Computed values

compound  method  first reactant's reacting Ti–Br bond length [Å]  Mayer bond order of the reacting Ti-Br bond in the first reactant  Hirshfeld atomic charge on titanium in reactant 1 [e]  length of the reacting H–O bond in the second reactant [Å]  Mayer bond order in reactant 2 of the H–O bond involved in the reaction
gas-phase proton-transfer reaction Ti(OH)Br3 + H2O → Ti(OH)2Br2 + HBr  ωB97X-D3(BJ)  2.32  1.15  0.41  0.96  1.00